Calculated properties

InSb3O14P2 [#166] by r²SCAN+rVV10 -> mean atomic volume 13 Å^3/atom
ErMo15C8 [Cm] by DFT (r2SCAN) -> mean atomic volume 13 Å^3/atom
La9C56 [#12] by DFT (PBEsol) -> mean atomic volume 12 Å^3/atom
FeMg2O3 [#164] by hybrid DFT (HSE06) -> mean atomic volume 10 Å^3/atom